Crystal; Space group; Case; Method; Remark; Conduction band minimum below the vacuum level [eV]; experiment
GaP; -; (110) film, around 8 angstroms thick, outermost phosphorus swapped out for arsenic; DFT (LDA); -; 4.30; -
BN; P-6m2; sheet, 4 layers; DFT-PBEsol; doubtful; 1.69; BN (cubic, F-43m): electron affinity -0.3 eV
tetragonal CsBrF (110) surface; I4/mmm; 6.1 Å thick film; HSE06@PBE; -; 2.53; -
rhombohedral ordered PbS₀.₇₅Se₀.₂₅ (101̄0) surface; R3̄m; 6.2 Å thick film; DFT-PBE; -; 4.27; -
Ga3AlIn2N6; P31m; (10-10) surface, 14.8 Å film; HSE06@PBE; -; 3.87; -
Sn2S3Se; Cm; sheet, 1 layer; rev-vdW-DF2; doubtful; 5.41; -
GeBiSbSe4; R3m; sheet, 1 layer; optB88-vdW; doubtful; 5.10; -
GeH; P-3m1; sheet, 3 layers; MS2; -; 3.48; -
Si2N2O; Cmc21; (110) surface, 14.1 Å film; DFT-PBE; -; 2.98; -
hexagonal La2O3; P-3m1; (0001) surface, 6.2 Å film; DFT (r2SCAN); -; 1.39; La2O3 (P-3m1): electron affinity 1.9 eV
KNaI2; R-3m; (11-20) surface, 9.4 Å film; PBE+D4; -; 2.07; -
clinoenstatite-type MgGeO₃ (001) surface; -; 7.6 Å thick film; HSE06@PBE; -; 4.26; -